Calculated properties

## a-SiO₂ with an OH site density of 4.1 sites/nm², reaction O-[C3H9Si]* + ZrCl4 → O-ZrCl3* + [C3H9Si]Cl at a full inhibitor layer of (dimethylamino)trimethylsilane (bound by SiMe3(NMe2) + H* → SiC3H9* + C2H7N; 2.8 per nm²), surface cell area 1.45 nm², p = 10 Pa
transition-state theory on r2SCAN+rVV10 results
remark: not checked against measurements; one patch of a glass that a learned potential made; the slab has a lower form; with estimated vibrations
log10 of the net rate per site in s⁻¹, ignoring competing reactions (150 °C): -15.5
log10 of the net rate per site in s⁻¹, ignoring competing reactions (250 °C): -12.8
log10 of the net rate per site in s⁻¹, ignoring competing reactions (350 °C): -10.9

## β-Si₃N₄(0001) with surface group densities of 6.0 nm⁻² (OH) and 6.0 nm⁻² (NH), reaction O-H* + Hf(MeCp)2Me(OMe) → O-Hf(MeCp)2Me* + MeOH (Hf(MeCp)2Me(OMe) = methoxo(methyl)bis(methylcyclopentadienyl)hafnium), surface cell area 1.50 nm², p = 10 Pa
transition-state theory on rev-vdW-DF2//r2SCAN+rVV10 results
remark: this method missed its lab check on sticking probabilities; the slab has a lower form
log10 of the net rate per site in s⁻¹, ignoring competing reactions (150 °C): -3.8
log10 of the net rate per site in s⁻¹, ignoring competing reactions (250 °C): -4.0
log10 of the net rate per site in s⁻¹, ignoring competing reactions (350 °C): -4.1
log10 of the net rate per site in s⁻¹, ignoring competing reactions (450 °C): -4.2

## a-HfO₂ with an OH site density of 6.7 sites/nm², reaction [C6H6N]* + HfCp(NMe2)3 → NMe2* + [C6H6N]Hf(C5H5)(NMe2)2 (HfCp(NMe2)3 = (cyclopentadienyl)tris(dimethylamido)hafnium) at a full inhibitor layer of aniline (bound by aniline + OH* → C6H6N* + H2O; 4.2 per nm²), surface cell area 1.19 nm², p = 10 Pa
transition-state theory on r2SCAN+rVV10 results
remark: not checked against measurements; from a constrained structure, not a true saddle; one patch of a glass that a learned potential made; the final products' energy is unknown; with estimated vibrations
log10 of the net rate per site in s⁻¹, ignoring competing reactions (150 °C): -40.6
log10 of the net rate per site in s⁻¹, ignoring competing reactions (250 °C): -34.2
log10 of the net rate per site in s⁻¹, ignoring competing reactions (350 °C): -29.9

## bare W(110) surface, reaction AlCl3 → AlCl2* + Cl* at a full inhibitor layer of (dimethylamino)trimethylsilane (bound by SiMe3(NMe2) → SiC5H14N* + ½ H2; 2.0 per nm²), less one molecule per cell,, surface cell area 1.48 nm², p = 10 Pa
transition-state theory on rev-vdW-DF2//r2SCAN+rVV10 results
remark: not checked against measurements; the product can fall back, so it assumes a further step that takes 1 s; with estimated vibrations
log10 of the net rate per site in s⁻¹, ignoring competing reactions (150 °C): -0.3
log10 of the net rate per site in s⁻¹, ignoring competing reactions (250 °C): -0.2
log10 of the net rate per site in s⁻¹, ignoring competing reactions (350 °C): -0.2

## bare Ru(0001) surface, reaction [C4H9S]* + Ru(cymene)(chd) → [C4H9S]Ru(cymene)* + chd (Ru(cymene)(chd) = (1,3-cyclohexadiene)(p-cymene)ruthenium) at a full inhibitor layer of butanethiol (bound by BuSH → C4H9S* + ½ H2; 5.7 per nm²), less one molecule per cell,, surface cell area 1.57 nm², p = 10 Pa
transition-state theory on rev-vdW-DF2//r2SCAN+rVV10 results
remark: not checked against measurements; from a constrained structure, not a true saddle; its electronic state is in doubt; the final products' energy is unknown; with estimated vibrations
log10 of the net rate per site in s⁻¹, ignoring competing reactions (150 °C): -55.0
log10 of the net rate per site in s⁻¹, ignoring competing reactions (250 °C): -45.0
log10 of the net rate per site in s⁻¹, ignoring competing reactions (350 °C): -38.2

## w-CoO(0001) with a bridging OH density of 5.7 × 10¹⁴ cm⁻² (Co native oxide model), reaction [C6H6N]* + HfCl4 → Cl* + [C6H6N]HfCl3* at a full inhibitor layer of aniline (bound by aniline + OH* → C6H6N* + H2O; 3.6 per nm²), less one molecule per cell,, surface cell area 1.40 nm², p = 10 Pa
transition-state theory on HSE06-D3(BJ)//r2SCAN+rVV10 results
remark: not checked against measurements; no saddle was found; the product can fall back, so it assumes a further step that takes 1 s; the products lie above the transition state; with estimated vibrations
log10 of the net rate per site in s⁻¹, ignoring competing reactions (150 °C): -4.6
log10 of the net rate per site in s⁻¹, ignoring competing reactions (250 °C): -3.5
log10 of the net rate per site in s⁻¹, ignoring competing reactions (350 °C): -2.7

## clean (100) surface of TiN, reaction Hf(NMe2)4 → C8H23HfN4* + H* (by C-H scission, on the surface's metal atoms; Hf(NMe2)4 = tetrakis(dimethylamido)hafnium) at a full inhibitor layer of butanal (bound by butanal → C4H7O* + ½ H2; 5.6 per nm²), less one molecule per cell,, surface cell area 1.78 nm², p = 10 Pa
transition-state theory on optB88-vdW//r2SCAN+rVV10 results
remark: not checked against measurements; a higher saddle may lie on the way; an unconfirmed saddle; assumes that the H is carried off; with estimated vibrations
log10 of the net rate per site in s⁻¹, ignoring competing reactions (150 °C): -23.9
log10 of the net rate per site in s⁻¹, ignoring competing reactions (250 °C): -20.9
log10 of the net rate per site in s⁻¹, ignoring competing reactions (350 °C): -18.8

## a-Al₂O₃ with an OH site density of 7.2 sites/nm², reaction O-[C4H12NSi]* + AlMe3 → O-AlMe2* + [C4H12NSi]Me (AlMe3 = trimethylaluminium) at a full inhibitor layer of bis(dimethylamino)dimethylsilane (bound by SiMe2(NMe2)2 + H* → SiC4H12N* + C2H7N; 1.8 per nm²), less one molecule per cell,, surface cell area 1.11 nm², p = 10 Pa
transition-state theory on optB88-vdW//r2SCAN+rVV10 results
remark: not checked against measurements; from a constrained structure, not a true saddle; one patch of a glass that a learned potential made; other bonds change too; the slab has a lower form; with estimated vibrations
log10 of the net rate per site in s⁻¹, ignoring competing reactions (150 °C): -3.1
log10 of the net rate per site in s⁻¹, ignoring competing reactions (250 °C): 0.0
log10 of the net rate per site in s⁻¹, ignoring competing reactions (350 °C): 0.8

## bare Cu(111) surface, reaction AlMe2(OiPr) → AlMe(OiPr)* + Me* (AlMe2(OiPr) = isopropoxodimethylaluminium) at a full inhibitor layer of butanethiol (bound by BuSH → C4H9S* + ½ H2; 6.1 per nm²), less one molecule per cell,, surface cell area 1.48 nm², p = 10 Pa
transition-state theory on rev-vdW-DF2//r2SCAN+rVV10 results
remark: not checked against measurements; the product can fall back, so it assumes a further step that takes 1 s; with estimated vibrations
log10 of the net rate per site in s⁻¹, ignoring competing reactions (150 °C): -13.7
log10 of the net rate per site in s⁻¹, ignoring competing reactions (250 °C): -13.9
log10 of the net rate per site in s⁻¹, ignoring competing reactions (350 °C): -14.0

## amorphous WO₃ slab with a surface OH density of 4.1 per nm², modeling the native oxide on tungsten, reaction O-H* + SiMe3(NMe2) → O-SiMe3* + HNMe2 (SiMe3(NMe2) = (dimethylamino)trimethylsilane), surface cell area 1.46 nm², p = 10 Pa
transition-state theory on optB88-vdW//r2SCAN+rVV10 results
remark: r2SCAN+rVV10 missed its lab check on sticking probabilities; a higher saddle may lie on the way; a lower path may exist; no saddle was found; one patch of a glass that a learned potential made; with estimated vibrations
log10 of the net rate per site in s⁻¹, ignoring competing reactions (150 °C): 4.4
log10 of the net rate per site in s⁻¹, ignoring competing reactions (250 °C): 4.3
log10 of the net rate per site in s⁻¹, ignoring competing reactions (350 °C): 4.2
log10 of the net rate per site in s⁻¹, ignoring competing reactions (450 °C): 4.0